Calculated properties

r2SCAN predicts that a neutral magnesium vacancy defect in tetragonal MgHf3Pd4 (space group P4/mmm) (32-atom cell) has an average outward relaxation of the first-neighbor shell around the defect of 0.131 Å and a maximum atomic displacement in the host lattice of 0.242 Å.
r²SCAN+D3(BJ) predicts that a neutral strontium vacancy defect in trigonal SrH2S2 (space group P-3m1) (45-atom cell) has an average outward relaxation of the first-neighbor shell around the defect of -0.034 Å and a maximum atomic displacement in the host lattice of 0.894 Å.
r2SCAN gives a neutral nickel-on-aluminum antisite defect (site 3 of 9) in trigonal Pt5NiAl9 (space group P3m1) (45-atom cell) an average outward relaxation of the first-neighbor shell around the defect of -0.036 Å and a maximum atomic displacement in the host lattice of 0.108 Å.
r2SCAN predicts that a neutral iridium-on-tungsten antisite defect in tetragonal W2Ir9Pd (space group P4/mmm) (48-atom cell) has an average outward relaxation of the first-neighbor shell around the defect of 0.008 Å and a maximum atomic displacement in the host lattice of 0.025 Å.
r2SCAN gives a neutral mercury vacancy defect in orthorhombic BaHgSnS4 (space group Ama2) (28-atom cell) an average outward relaxation of the first-neighbor shell around the defect of -0.019 Å and a maximum atomic displacement in the host lattice of 0.437 Å.
r2SCAN gives a neutral iridium vacancy defect (site 1 of 2) in orthorhombic CrIr3 (space group Pmmn) (32-atom cell) an average outward relaxation of the first-neighbor shell around the defect of -0.025 Å and a maximum atomic displacement in the host lattice of 0.054 Å.
r2SCAN gives a neutral cadmium vacancy defect (site 1 of 3) in monoclinic Cd3Zn4O7 (space group Cm) (28-atom cell) an average outward relaxation of the first-neighbor shell around the defect of 0.176 Å and a maximum atomic displacement in the host lattice of 0.222 Å.
r2SCAN predicts that a neutral selenium-on-platinum antisite defect (site 1 of 3) in tetragonal PtSe (space group P42/m) (32-atom cell) has an average outward relaxation of the first-neighbor shell around the defect of 0.141 Å and a maximum atomic displacement in the host lattice of 0.143 Å.
r²SCAN+rVV10 predicts that a neutral antimony-on-tellurium antisite defect (next to 3 Sb and 3 Sn) in triclinic SnSbTe3 (space group P-1) (30-atom cell) has an average outward relaxation of the first-neighbor shell around the defect of -0.069 Å and a maximum atomic displacement in the host lattice of 0.092 Å.
r2SCAN gives a neutral oxygen vacancy defect (next to 3 Si) in orthorhombic ZrSi3O8 (space group Cmmm) (24-atom cell) an average outward relaxation of the first-neighbor shell around the defect of 0.025 Å and a maximum atomic displacement in the host lattice of 0.155 Å.
r2SCAN predicts that a neutral nitrogen vacancy defect (next to 2 Al and 2 Ga) in monoclinic Ga3Al5N4P4 (space group Pm) (32-atom cell) has an average outward relaxation of the first-neighbor shell around the defect of -0.073 Å and a maximum atomic displacement in the host lattice of 0.409 Å.
r2SCAN predicts that a neutral indium-on-scandium antisite defect in tetragonal ScPd5In4 (space group P4/mmm) (40-atom cell) has an average outward relaxation of the first-neighbor shell around the defect of 0.038 Å and a maximum atomic displacement in the host lattice of 0.039 Å.
r2SCAN predicts that a neutral calcium vacancy defect (next to 3 Ca, 1 La and 12 Ni) in rhombohedral Ca3LaNi8 (space group R3m) (36-atom cell) has an average outward relaxation of the first-neighbor shell around the defect of -0.046 Å and a maximum atomic displacement in the host lattice of 0.669 Å.
r2SCAN gives a neutral platinum-on-palladium antisite defect in rhombohedral Sc4RhPt2Pd (space group R-3m) (32-atom cell) an average outward relaxation of the first-neighbor shell around the defect of -0.010 Å and a maximum atomic displacement in the host lattice of 0.019 Å.
r2SCAN predicts that a neutral W vacancy in Ta2WRu (space group Fm-3m) (32-atom cell) has an average outward relaxation of the first-neighbor shell around the defect of -0.049 Å and a maximum atomic displacement in the host lattice of 0.049 Å.
r2SCAN gives a neutral palladium vacancy defect (12-fold site) in monoclinic MgPd7Sb2As2 (space group C2/m) (48-atom cell) an average outward relaxation of the first-neighbor shell around the defect of -0.019 Å and a maximum atomic displacement in the host lattice of 0.025 Å.